Simulation summary

Calculations on acetone adsorbed on bare Mo(110) (coverage 0.89 per nm², intact) with vdW-DF2 yield a d$_{min}$(C_ads-Mo_surf) of 2.24 angstrom.